Formula & Case & Functional & Remark & Energy relative to AcBbA BcCaB stacking [meV per unit cell] \\
\hline
bilayer of α-In2Se3 (fourfold side down) on α-In2Se3 (fourfold side up) midway between AcBbA BcCaB and AcBbA CaAbC stacking & +2% equibiaxial strain, bottom-up stacking notation, uppercase anions & HSE06-D3(BJ) on r2SCAN+rVV10 geometries & not checked against measurements; a layer's own planes slip at some shifts, so it may keep its form only by symmetry; sensitive to the layer spacing, which this method didn't relax & 35.21 \\